Calculated properties

| Crystal | Symmetry | Case | expt. | Theory | Energy of formation [eV per atom] |
|---|---|---|---|---|---|
| Cr7Ge | I4/mmm, #139 | - | - | r2SCAN | 0.02 |
| TlMg2OsO6 | R3 | - | - | HSE06 | -1.58 |
| WIrSe5 | P21, #4 | - | - | r2SCAN+rVV10 | -0.40 |
| FeAsTe | Pbca | - | - | r2SCAN | -0.09 |
| LaAlO3 | P-1 | - | La2Al2O6 (R-3c): formation enthalpy -3588 kJ/mol (298 K) | r2SCAN | -3.51 |
| CeLiO2 | P4/mmm, #123 | - | - | r2SCAN | -2.90 |
| AuSbO2 | Cmcm, #63 | - | - | r2SCAN+rVV10 | -0.83 |
| Au2LaSb2 | P4/nmm, #129 | - | - | r2SCAN+rVV10 | -0.59 |
| FeSeF7 | P21 | - | - | r2SCAN+U+rVV10 | -2.15 |
| Fe3MoLu2 | P63/mmc, #194 | - | - | r2SCAN | 0.03 |
| Zn2Sr2SiN4 | P-1, #2 | - | - | r2SCAN | -0.72 |
| LiMnOs3 | C2/m | - | - | r2SCAN | 0.02 |
| magnesium orthotellurate (Mg3TeO6) | R-3, #148 | - | - | r2SCAN | -2.34 |
| ordered Sc0.6In0.4N | Pnma, #62 | - | - | r2SCAN | -1.16 |
| SnScBiO5 | P21/c, #14 | - | - | r2SCAN+rVV10 | -2.39 |
| copper sesquioxide (Cu2O3) | Fdd2, #43 | - | - | r2SCAN | -0.55 |
| LaNbO3 | P-1 | - | - | r2SCAN | -3.16 |
| W3O5 | C2/m, #12 | - | - | r2SCAN | -1.86 |
| GaLaCa3Sb4 | P21/c, #14 | - | - | r2SCAN | -1.10 |
| N4S4O3 | P21/c, #14 | - | - | rev-vdW-DF2 | 0.12 |
| MoSbO5 | P21/c, #14 | no spin | - | r2SCAN+rVV10 | -1.78 |
| Ca3TiOS4 | Cmcm | - | - | r2SCAN | -2.35 |
| SnTi3N | Pm-3m, #221 | - | - | r2SCAN | -0.98 |
| Nb6NiS8 | P-3, #147 | - | - | r2SCAN+rVV10 | -1.03 |